Crystal  Case  Method  Remark  Initial-state O 1s core-level binding energy shift relative to the O average in the defect-free film [eV]  Initial-state O 1s core-level binding energy shift relative to the same atom in the defect-free structure [eV]
InGaZnO4 quenched into the amorphous state at 3 K ps⁻¹  O atom (bonded to 3 Ga; 3.84 Å from the defect) at interstitial H (charge +1; as a hydroxyl; nearest metals Ga at 2.3 Å, Ga at 2.4 Å, In at 2.6 Å, Ga at 3.0 Å and Ga at 3.0 Å)  r²SCAN  not checked against measurements; a learned potential made the glass; without the cell's charged background, about 0.2 eV higher per unit of positive charge; with the core hole its sign may differ  0.54  0.20